Simulation summary

Q: What does HSE give for Hf2Nb2Ga (I4/mmm)?
A: The enthalpy of formation is -0.23 eV atom⁻¹.

Q: What does GGA-PBEsol give for scandium zinc tin nitride (Sc2ZnSnN4) (No. 6)?
A: The enthalpy of formation is -0.87 eV atom⁻¹.

Q: What does HSE give for MgCdZn2Se3S (No. 8)?
A: The enthalpy of formation is -0.99 eV atom⁻¹.

Q: What does r²SCAN give for ScHf5 intermetallic (No. 189)?
A: The enthalpy of formation is -0.01 eV atom⁻¹.

Task: estimate the GGA-PBEsol result for WVPd4 (P4/mmm).
Answer: enthalpy of formation -0.18 eV atom⁻¹

Q: What does MACE-MPA-0 (machine-learned potential) give for SrCaAg2Ga2 intermetallic (No. 164)?
A: The enthalpy of formation is -0.39 eV atom⁻¹.

Task: estimate the DFT-LDA result for hafnium tantalum tungsten carbide (HfTaW2C4) (No. 65) (remark: doubtful: it includes the strain energy of another functional's geometry).
Answer: enthalpy of formation -0.40 eV atom⁻¹

Q: What does r²SCAN+SOC give for titanium tungsten indium carbide (TiWInC) (No. 187)?
A: The enthalpy of formation is -0.39 eV atom⁻¹.

Task: estimate the r²SCAN+D3(BJ)-ATM result for barium strontium oxide (BaSrO4) (No. 47) ((1+1) SL).
Answer: enthalpy of formation -2.05 eV atom⁻¹

Task: estimate the r²SCAN-L result for cadmium zinc selenide (CdZn3Se4) (No. 215).
Answer: enthalpy of formation -0.76 eV atom⁻¹

Task: estimate the MACE-MPA-0+D3(BJ) (machine-learned potential) result for Zr2S3Se (No. 164).
Answer: enthalpy of formation -1.56 eV atom⁻¹

Task: estimate the r²SCAN result for La2AuZnAg2 intermetallic (No. 8).
Answer: enthalpy of formation -0.50 eV atom⁻¹

Q: What does PET-OMat-S (machine-learned potential) give for titanium platinum lead silicide (Ti3Pt3Pb2Si) (No. 156)?
A: The enthalpy of formation is -0.62 eV atom⁻¹.

Q: What does GGA-PBEsol give for Ta6MoRh intermetallic (No. 65)?
A: The enthalpy of formation is -0.19 eV atom⁻¹.

Task: estimate the BLYP result for MgPdCuGa intermetallic (No. 216).
Answer: enthalpy of formation -0.42 eV atom⁻¹

Q: What does r²SCAN give for cesium cadmium zirconium sulfide (Cs2Cd3Zr2S8) (No. 2)?
A: The enthalpy of formation is -1.30 eV atom⁻¹.

Q: What does optB86b-vdW give for yttrium hafnium zirconium antimonide (Y4Hf3ZrSb4) (No. 12) (remark: doubtful: it includes the strain energy of another functional's geometry)?
A: The enthalpy of formation is -0.78 eV atom⁻¹.

Task: estimate the DFT-LDA result for Sc2RhPt intermetallic (No. 123).
Answer: enthalpy of formation -1.12 eV atom⁻¹

Task: estimate the PET-MAD-S 1.6 (machine-learned potential) result for AuIn3 intermetallic (No. 25).
Answer: enthalpy of formation -0.03 eV atom⁻¹

Task: estimate the DFT-LDA result for VTeCl (No. 12) (remark: doubtful: it includes the strain energy of another functional's geometry).
Answer: enthalpy of formation -0.80 eV atom⁻¹

Task: estimate the r²SCAN result for AcLu3O4Se2 (Cm).
Answer: enthalpy of formation -3.29 eV atom⁻¹

Task: estimate the rev-vdW-DF2 result for Ag3Cu2 intermetallic (No. 12) (remark: doubtful: it includes the strain energy of another functional's geometry).
Answer: enthalpy of formation 0.10 eV atom⁻¹

Q: What does r²SCAN give for sodium lithium zirconium selenide (NaLi3ZrSe4) (No. 215)?
A: The enthalpy of formation is -1.40 eV atom⁻¹.

Task: estimate the GGA-PBEsol result for GaAl5N4P2 (No. 156).
Answer: enthalpy of formation -0.86 eV atom⁻¹